## RbK₂Na₆Sb₃(0001) slab (P3̄m1)
r²SCAN results
ionization energy: 1.94 eV

## IrWSe₅ (P1)
r²SCAN+rVV10 results
remark: the magnetic order is undecided
largest atomic moment: 0.11 μB
magnetisation: 0.01 T
size of the spin polarisation at Fermi level: 69 %

## PbZr₂O₂ (I4/mmm)
GGA-PBEsol results
density: 8.78 g/cm³
energy above competing phases: 93 meV/atom
states at Fermi level: 0.53 per eV per atom

## Ag2InGe (F-43m)
r²SCAN results
energy of formation: 0.25 eV/atom

## Ca2OSe (R-3m)
r²SCAN results
density: 3.76 g/cm³
energy above competing phases: 221 meV/atom
cohesive energy: 4.93 eV/atom

## BiP₂O₆F (P2₁)
r²SCAN+rVV10 results
energy of formation: -2.22 eV/atom

## Nb₂MoO₇ (C2/m)
r²SCAN+rVV10 results
density: 4.84 g/cm³
energy above competing phases: 57 meV/atom
cohesive energy: 6.59 eV/atom
states at Fermi level: 0.11 per eV per atom

## Be₄As₂S(116) slab (I4̄m2)
r²SCAN+rVV10 results
surface energy: 0.78 J/m2